Simulation summary

Compound; Symmetry; System; Functional; Remark; Surface energy per unit area [J/m2]
BaAg2Al; R-3m; (10-10) surface, 7.9 Å film; HISS+SOC; doubtful: it includes the strain energy of another functional's geometry; 0.86